Simulation summary

Crystal  Case  Theory  Remark  Energy of the activated complex relative to the reactant in the gas phase [eV]
reaction CO2* → CO* + O* on Ni/Si-terminated NiSi(111) precovered with 8.6 CO per nm²  periodic surface cell of 1.16 square nanometres  RPBE//rev-vdW-DF2  any barrier to entering the layer is left out  0.98
reaction Ru(cymene)(chd)* → Ru(cyclo[CH2CHCHCHCHCH])(cymene)* + H* on Ru(0001) precovered with 7.5 O per nm²  1.59 nm² cell, chd: 1,3-cyclohexadiene, cymene: p-cymene  optB88-vdW//rev-vdW-DF2  the same calculation in rev-vdW-DF2 missed its lab check on clean surfaces' barriers; any barrier to entering the layer is left out  -0.85